First-principles data

formula, case, method, remark, result
polar o-HfO2 with 6.25% of the cations replaced by Pb and 3.12% of the O sites left vacant as compensation, "fully relaxed, one Hf30Pb2O62 SQS, uniform switching through the tetragonal P4_2/nmc structure", LDA, not checked against measurements; the tetragonal structure is distorted, "switching barrier 91.4 meV per formula unit; energy of the reversed state relative to the start, with the dopants left in place 83.2 meV per formula unit; spontaneous polarization (half the charge switched along c) 45.8 μC/cm²"
polar orthorhombic HfO2 (space group 29) with a cation-site Si fraction of 6.25%, "ε = -2% (biaxial), (111) film, Hf30Si2O64 SQS supercell, uniform P reversal along the tetragonal-mediated path", HSE06 on r2SCAN+rVV10 geometries, not checked against measurements; the path passes a structure below both polar states; the tetragonal structure is distorted, switching barrier 3.7 meV per formula unit
polar orthorhombic (Pca21) HfO2 with Ca on 3.12% of the cation sites and compensating vacancies on 1.56% of the O sites, "(001) film at -1% biaxial strain, one quasi-random Hf31CaO63 cell, uniform polarization reversal with the polar and spacer layers swapping roles", PBEsol, not checked against measurements, "switching barrier 73.6 meV per formula unit; energy of the reversed state relative to the start, with the dopants left in place 21.2 meV per formula unit; spontaneous polarization (half the charge switched along c) 53.2 μC/cm²"
N-doped Pca2₁ HfO2 with N substituting on 3.12% of the anion sublattice and compensating O vacancies on 1.56% of O sites, "unclamped Hf32O61N2 supercell, homogeneous polarization inversion via centrosymmetric Pbcm, O shifting across the cation planes", r2SCAN+rVV10, not checked against measurements, "switching barrier 180.5 meV per formula unit; energy of the reversed state relative to the start, with the dopants left in place 22.0 meV per formula unit; spontaneous polarization (half the charge switched along c) 67.6 μC/cm²"
polar o-HfO2 co-doped on the cation sublattice with Al (6.25%) and Nb (6.25%), "all stresses relaxed to zero, one SQS model Hf28Al2Nb2O64, homogeneous (not domain-wall) switching with polar and spacer layers swapped", PBEsol, not checked against measurements, "switching barrier 52.4 meV per formula unit; energy of the reversed state relative to the start, with the dopants left in place 9.1 meV per formula unit; spontaneous polarization (half the charge switched along c) 49.9 μC/cm²"
wurtzite AlN with Ca on 4.17% of the cation sites and Hf on 4.17% of the cation sites, "stress-free, one quasi-random Al44Ca2Hf2N48 cell, lowest unconstrained path found for polarization reversal in 48 formula units", r2SCAN+rVV10, not checked against measurements, switching barrier 79.5 meV per formula unit
orthorhombic Pca2_1 HfO2 with Y and Sc on 6.25% and 6.25% of the cation sites and compensating V_O on 3.12% of the O sites, "zero pressure, single Hf28Y2Sc2O62 SQS realization, uniform (no nucleation or domain walls) switching via Pbcm with through-plane O displacement past the cations", r2SCAN+rVV10, not checked against measurements, "switching barrier 167.0 meV per formula unit; energy of the reversed state relative to the start, with the dopants left in place -1.4 meV per formula unit; spontaneous polarization (half the charge switched along c) 69.7 μC/cm²"
wurtzite Al0.83Sc0.17N containing 12.5 at.% lanthanum relative to total cations, "unstressed, one Al34Sc8La6N48 SQS, +P to −P along the lowest unconstrained path located, 48 f.u. switched", r2SCAN+rVV10, not checked against measurements, switching barrier 24.2 meV per formula unit
polar o-HfO2 co-doped on the cation sublattice with Al (12.5%) and Nb (12.5%), "fully relaxed, one Hf24Al4Nb4O64 SQS, uniform switching through the tetragonal P4_2/nmc structure", LDA, not checked against measurements; the tetragonal structure is distorted, "switching barrier 33.2 meV per formula unit; energy of the reversed state relative to the start, with the dopants left in place -8.4 meV per formula unit; spontaneous polarization (half the charge switched along c) 48.4 μC/cm²"
wurtzite GaN with Sc on 33.3% of the cation sites, "stress-free, one quasi-random Ga32Sc16N48 cell, uniform polarization reversal through the layered hexagonal structure", r2SCAN+rVV10, not checked against measurements, "switching barrier 199.7 meV per formula unit; energy of the reversed state relative to the start, with the dopants left in place 0.6 meV per formula unit"
wurtzite GaN, "stress-free, uniform polarization reversal through the layered hexagonal structure", PBEsol, not checked against measurements, switching barrier 468.1 meV per formula unit
wurtzite Al0.75Sc0.25N with Zn on 4.17% of the cation sites and O on 4.17% of the anion sites, "stress-free, one quasi-random Al34Sc12Zn2N46O2 cell, uniform polarization reversal through the layered hexagonal structure", r2SCAN, not checked against measurements, "switching barrier 142.3 meV per formula unit; energy of the reversed state relative to the start, with the dopants left in place 9.9 meV per formula unit"
wurtzite GaN containing 16.7 at.% boron relative to total cations, "unstressed, one Ga40B8N48 SQS, +P to −P along the lowest unconstrained path located, 48 f.u. switched", r2SCAN+rVV10, not checked against measurements, switching barrier 112.1 meV per formula unit
polar orthorhombic ZrO2 (space group 29) with a cation-site Ti fraction of 9.38%, "fully relaxed, one Zr29Ti3O64 SQS, uniform switching through the tetragonal P4_2/nmc structure", LDA, not checked against measurements, "switching barrier 34.4 meV per formula unit; energy of the reversed state relative to the start, with the dopants left in place 2.8 meV per formula unit; spontaneous polarization (half the charge switched along c) 56.2 μC/cm²"
polar orthorhombic (Pca21) Hf0.5Zr0.5O2 with Al on 3.12% of the cation sites and F on 1.56% of the anion sites, "stress-free, one quasi-random Zr16Hf15AlO63F cell, uniform polarization reversal with oxygen crossing the cation planes, through Pbcm", LDA, not checked against measurements, "switching barrier 139.2 meV per formula unit; energy of the reversed state relative to the start, with the dopants left in place 0.9 meV per formula unit; spontaneous polarization (half the charge switched along c) 68.5 μC/cm²"
wurtzite ZnO containing 4.17 at.% cadmium relative to total cations, "unstressed, one Zn46Cd2O48 SQS, +P to −P along the lowest unconstrained path located, 48 f.u. switched", HSE06 on r2SCAN+rVV10 geometries, not checked against measurements, switching barrier 51.7 meV per formula unit
polar o-HfO2 with 6.25% of the cations replaced by Sc and 1.56% of the O sites left vacant as compensation, "unstressed, one Hf30Sc2O63 SQS, +P to −P along the lowest unconstrained path located, 32 f.u. switched", r2SCAN, not checked against measurements, switching barrier 57.9 meV per formula unit
polar o-HfO2 co-doped with cation-site Al (6.25%) and anion-site F (3.12%), "zero pressure, single Hf30Al2O62F2 SQS realization, uniform (no nucleation or domain walls) switching via Pbcm with through-plane O displacement past the cations", LDA, not checked against measurements, "switching barrier 147.3 meV per formula unit; energy of the reversed state relative to the start, with the dopants left in place 6.0 meV per formula unit; spontaneous polarization (half the charge switched along c) 70.2 μC/cm²"
polar orthorhombic ZrO2 (space group Pca2₁), "(001) orientation, 0% biaxial strain, uniform P reversal, SA pathway (O across the cation planes) via Pbcm", RPA@r2SCAN on r2SCAN+rVV10 geometries, not checked against measurements, switching barrier 146.4 meV per formula unit
Ca-Ti co-doped wurtzite AlN with 8.33% Ca and 8.33% Ti on the cation sites, "unstressed, one Al40Ca4Ti4N48 SQS, +P to −P along the lowest unconstrained path located, 48 f.u. switched", HSE06 on r2SCAN+rVV10 geometries, not checked against measurements, switching barrier 76.9 meV per formula unit
polar o-HfO2 with 3.12% of the cations replaced by Sr and 1.56% of the O sites left vacant as compensation, "ε = +1% (biaxial), (111) film, Hf31SrO63 SQS supercell, uniform P reversal along the tetragonal-mediated path", r2SCAN, not checked against measurements; the tetragonal structure is distorted, "switching barrier 62.1 meV per formula unit; energy of the reversed state relative to the start, with the dopants left in place 23.5 meV per formula unit; spontaneous polarization (half the charge switched along c) 45.2 μC/cm²"
wurtzite GaN containing 33.3 at.% indium relative to total cations, "(0001)-oriented film at +2% epitaxial strain, biaxial, one Ga32In16N48 special quasirandom structure, uniform switching through the hexagonal layered (h-BN-type) phase", HSE06 on r2SCAN+rVV10 geometries, not checked against measurements, switching barrier 433.0 meV per formula unit
wurtzite AlN with Sc on 33.3% of the cation sites, "(0001) film at -2% biaxial strain, one quasi-random Al32Sc16N48 cell, uniform polarization reversal through the layered hexagonal structure", r2SCAN+rVV10, not checked against measurements, "switching barrier 378.6 meV per formula unit; energy of the reversed state relative to the start, with the dopants left in place 1.4 meV per formula unit"
"vacancy-compensated Be-doped wurtzite Al0.67Sc0.33N (Be on 6.25% of cation sites, vacancies on 2.08% of N sites)", "cell relaxed to zero stress, single Al29Sc16Be3N47 SQS, all units switched together via the layered hexagonal phase", LDA, not checked against measurements, "switching barrier 60.0 meV per formula unit; energy of the reversed state relative to the start, with the dopants left in place 28.4 meV per formula unit; spontaneous polarization (half the charge switched along c) 103.0 μC/cm²"